Simulation summary

When a surface Co atom (bonded to 4 Si, and to N of the adsorbate; 0.7 Å above the adsorbate-free surface's top heavy atom) beside reacted N2O (split into N2 (on Co) and O (on Si)) on clean Si-Co-Si trilayer-terminated CoSi2(111) (coverage 0.91 per nm²) is calculated with PBEsol ΔSCF on r²SCAN+rVV10 geometries (remark: its lab check passed, but had no case like this; its calibration, in a metal, may not carry over; other products may be lower), the binding energy Eb of the cobalt 2p3/2 level with respect to the Fermi energy after calibration to one experimental line is 778.28 eV.
When a surface Co atom (bonded to 2 H and 9 Co; 0.1 Å above the adsorbate-free surface's top heavy atom) beside reacted AsH3 (split into As (on Co) and 3 × H (on Co)) on bare Co(0001) (coverage 1.19 per nm²) is calculated with r²SCAN ΔSCF on r²SCAN+rVV10 geometries (remark: its lab check passed, but had no case like this; its calibration, in a metal, may not carry over; other products may be lower; about the mean of a spin-split line), the binding energy Eb of the cobalt 2p3/2 level with respect to the Fermi energy after calibration to one experimental line is 778.40 eV.